Computed values

When NiPd$_{2}$B in Pmma, orthorhombic is calculated with r²SCAN, the elastic tensor component C$_{11}$ is 300 GPa, the elastic tensor component C$_{12}$ is 143 GPa, the elastic tensor component C$_{13}$ is 147 GPa, the elastic tensor component C$_{22}$ is 263 GPa, the elastic tensor component C$_{23}$ is 202 GPa and the elastic tensor component C$_{33}$ is 283 GPa.
When Sr$_{3}$SnBi$_{4}$ in Pmn2$_{1}$, orthorhombic is calculated with r²SCAN+rVV10, the distance between the nearest tin and bismuth atoms is 3.02 Å, the minimum Bi–Bi interatomic distance is 3.26 Å and the distance between the nearest strontium and bismuth atoms is 3.43 Å.